Calculated properties

| Crystal | Space group | Functional | Cell volume per atom [Å³/atom] |
|---|---|---|---|
| NaCdInI3Br | Pnma | r²SCAN | 35.2 |
| FeGe3 | P-1 | r²SCAN | 15.8 |